Lu2ScCoC4 (space group Immm) was studied in DFT (r2SCAN), where its total magnetic moment per atom equals 0.00 Bohr magnetons per atom.
Cl₆Na₂NiV (space group R3, rhombohedral) was studied in r2SCAN+U, where its ferromagnetic stabilization energy at fixed geometry equals -17.9 meV per magnetic atom, its Δ(E$_{AFM}$ − E$_{FM}$) per +1% volumetric strain equals 1.26 meV per magnetic atom, its (V_↑↑ − V_↑↓)/V_↑↓ equals 0.44 %, its ferromagnetic moment size normalised to that in the antiparallel configuration equals 1.02, its magnitude of the change in the energy difference between parallel and antiparallel spin configurations on 1% volume expansion equals 1.26 meV per magnetic atom and its magnitude of ΔV/V needed to equalise the energies of the two magnetic phases equals 13.3 %.
Within DFT (r2SCAN), Rh$_{8}$B (rhodium boride) (space group Cmcm) is found to have a total magnetic moment per atom of 0.00 Bohr magnetons per atom.
Within DFT (PBE), NdIrAl$_{4}$Si$_{2}$ (neodymium iridium aluminum silicide) (space group P4/mmm) (spin-unpolarized) is found to have a mean atomic volume of 18.2 Å³/atom.
Within DFT (r2SCAN), the Rb-Au compound Rb$_{4}$Au$_{5}$ (space group R-3m) is found to have a total magnetic moment per atom of 0.00 Bohr magnetons per atom.
Within r2SCAN+rVV10, Tl$_{2}$Ag$_{2}$ICl$_{3}$ (space group Fmm2) is found to have an E$_{f}$ of -0.82 eV per atom.
Li$_{2}$Mn$_{3}$Cl$_{2}$F$_{8}$ (space group Cm) was studied in DFT (r2SCAN), where its mass per unit volume equals 3.08 g cm⁻³, its formation energy with respect to competing phases equals 67 meV/atom and its cohesive energy per atom equals 4.14 eV per atom.
Within DFT (r2SCAN), Ba2Mg12Ru3Sn2 (space group R-3m) is found to have a total magnetic moment per atom of 0.19 Bohr magnetons per atom.
KCuCl$_{2}$ (potassium copper chloride) (space group C2/m) was studied in r2SCAN, of the electrons alone, at long wavelengths, where its refractive index n equals 1.659 and its double refraction equals 0.127.
V3O2N (space group P4/mmm) was studied in DFT (PBE), where its B$_{0}$ equals 264 GPa.
orthorhombic YMnO$_{3}$ (gap: HSE06, wavelength: 589, thickness: 500) was studied in r2SCAN+U with independent particles and HSE06's gap, at long wavelengths, where its index of refraction n(λ → ∞) at the independent-particle level equals 2.23 and its zero-frequency birefringence at the independent-particle level equals 0.128. In the lab, YMnO3 (hexagonal, P63cm) shows a refractive index of 4 (far infrared, 15 to 50 cm-1, far-infrared transmission).
KNaNb$_{2}$O$_{6}$ (potassium sodium niobium oxide) (space group Pm) was studied in DFT (r2SCAN), where its total magnetic moment per atom equals 0.00 Bohr magnetons per atom.
Within hybrid DFT (HSE06), Rb$_{2}$Hf$_{2}$O$_{5}$ (rubidium hafnium oxide) (space group C2/m) is found to have an E$_{f}$ of -2.85 eV per atom.
Zr$_{3}$Ti$_{2}$Ge$_{3}$C (space group P6$_{3}$/mcm) was studied in DFT (r2SCAN), where its E$_{f}$ equals -0.94 eV per atom.
Within DFT (r2SCAN), KGeCl3 (space group P21/m) is found to have a mean atomic volume of 29.1 Å³/atom.
Within r2SCAN+rVV10, post-aragonite CaCO$_{3}$ is found to have an E$_{f}$ of -2.35 eV per atom. Experimentally, CaCO3 (phase not stated) has a formation enthalpy of -2.5022 eV/atom (298 K, polymorph not named, listed separately from calcite).
Na4CdP2 (space group R-3m) was studied in DFT (r2SCAN), where its mean atomic volume equals 26.3 Å³/atom.
NaTcO$_{3}$ (sodium technetium oxide) (space group Pnma) was studied in DFT (r2SCAN), where its B$_{0}$ equals 146 GPa.
CsVTe$_{2}$ (cesium vanadium telluride) (space group C2/c) was studied in hybrid DFT (HSE06), where its computed E$_{g}$^dir equals 0.82 eV.
Within r2SCAN+U, LiVO(PO$_{4}$) (space group Pnma) is found to have a total magnetic moment per atom of 0.00 Bohr magnetons per atom.
CaCo2B2 (space group Cccm) was studied in DFT (r2SCAN), where its total magnetic moment per atom equals 0.00 Bohr magnetons per atom.
Within r2SCAN+U, YFe$_{2}$O$_{4}$ (yttrium iron oxide) (space group R-3m) is found to have a mass per unit volume of 4.97 g cm⁻³, a formation energy with respect to competing phases of 62 meV/atom and a density of states at the Fermi level of 0.16 per eV per atom.
Co$_{2}$CrBr$_{6}$ (cobalt chromium bromide) (space group Pc) was studied in r2SCAN+U+rVV10 (remark: the magnetic order is undecided), where its total magnetic moment per atom equals 0.22 Bohr magnetons per atom.
K$_{2}$CS$_{3}$·2H$_{2}$O (space group P1) was studied in DFT (r2SCAN), where its mean atomic volume equals 17.3 Å³/atom.
SnP$_{2}$F$_{2}$ (space group Pm) was studied in optB86b-vdW, where its mass per unit volume equals 3.89 g cm⁻³ and its formation energy with respect to competing phases equals 92 meV/atom.
Within DFT (r2SCAN), BaAc$_{2}$Si$_{2}$O$_{8}$ (space group R-3m) is found to have an E$_{f}$ of -3.45 eV per atom.
(NH$_{4}$P)(PNH$_{2}$F$_{2}$) (space group Pc) was studied in r2SCAN+D4, where its mean atomic volume equals 11.0 Å³/atom.
Within DFT (r2SCAN), CuCd$_{2}$ScTe$_{4}$ (copper cadmium scandium telluride) (space group R-3m) is found to have an E$_{f}$ of -0.64 eV per atom.
Within r2SCAN+rVV10, Tl$_{2}$IBr (space group P4/mmm) is found to have a mass per unit volume of 6.51 g cm⁻³ and a cohesive energy per atom of 2.70 eV per atom.
Within DFT (r2SCAN), the V-Rh compound V$_{11}$Rh$_{5}$ (space group P-4m2) is found to have a mass per unit volume of 8.32 g cm⁻³, a formation energy with respect to competing phases of 23 meV/atom, a cohesive energy per atom of 5.27 eV per atom and a density of states at the Fermi level of 1.01 per eV per atom.
Within DFT (r2SCAN), EuAl$_{3}$B (europium aluminum boride) (space group Pm-3m) is found to have a mass per unit volume of 4.52 g cm⁻³, a formation energy with respect to competing phases of 592 meV/atom, a cohesive energy per atom of 3.62 eV per atom and a density of states at the Fermi level of 0.49 per eV per atom.
Within DFT (r2SCAN), Rb$_{3}$GdO$_{3}$ (rubidium gadolinium oxide) (space group Cmcm) is found to have a mass per unit volume of 4.49 g cm⁻³, a formation energy with respect to competing phases of 18 meV/atom and a cohesive energy per atom of 4.18 eV per atom.